Calculations on Ti₂NBr (#187) (+1% isotropic strain within the (0001) plane) with PBE yield a lowest optical phonon frequency at Γ (imaginary shown as negative) of 140.4 1/cm.
Calculations on cubic cesium tin bromide with PBE+SOC yield a calculated smallest direct gap of 0.320 eV.
With PBE, we obtain for vanadium ditelluride (#164) a magnetization M of 0.3 μB/atom.
With r2SCAN, we obtain for ordered Zr₀.₅Ti₀.₅VN₂ (#10) (remark: doubtful) a distance from zirconium to the closest atom in its first coordination shell of 2.197 Å and a longest Zr bond length in the first coordination shell of 2.199 Å.